First-principles data

1. SnZnSr (P-6m2, no. 187): MACE-MPA-0 (machine-learned potential) bulk modulus 37 GPa
2. Pt3MoSi5 (P3m1, no. 156): PET-OMat-S (machine-learned potential) bulk modulus 151 GPa
3. InHg2AgSc4 (R-3m, no. 166): PET-OMat-S (machine-learned potential) bulk modulus 74 GPa
4. Al6PtCu3Ru2 (P4/mmm, no. 123): DFT-PBEsol bulk modulus 167 GPa
5. Ti2Pt3 (Cmcm): EAM (force field) bulk modulus 190 GPa
6. SnCoNa2Se4 (I-4, no. 82): MACE-MPA-0 (machine-learned potential) (remark: doubtful: it relaxed to a cell whose proportions differ from the given one's by over 8%) bulk modulus 24 GPa
7. benitoite-type BaSi4O9: rigid-ion Morse (force field) bulk modulus 126 GPa
8. Ta2WMo5 (I4/mmm): PET-MAD-S 1.6 (machine-learned potential) bulk modulus 188 GPa
9. C7H4Br2S (P21/m, no. 11): rVV10 bulk modulus 15 GPa
10. RbTlHg2Sb2 (P-3m1), on the lattice of CsTlHg2Sb2: DFT-PBEsol bulk modulus 23 GPa
11. kesterite CZGS: PET-MAD-S 1.6 (machine-learned potential) bulk modulus 76 GPa
12. MoZr3C4 (R-3m, no. 166): DFT-r2SCAN bulk modulus 258 GPa